We ran GGA-PBEsol on the (100) surface of IrSSb [Pca21] (9.0 Å film) and found that its ionization energy is 4.85 eV.
We ran HISS on a nanosheet of SnTe2Zn [P63mc] (2 layers) (remark: doubtful) and found that its ionization energy is 6.39 eV.
When a neutral Bi vacancy in a sheet of CaBi2S4 (28-atom cell) is calculated with GGA-PBEsol (remark: doubtful), the ionization energy is 5.75 eV.
When the (001) surface of germanium ditelluride [C2/c] (20.1 Å film) is calculated with r²SCAN, the ionization energy is 5.48 eV.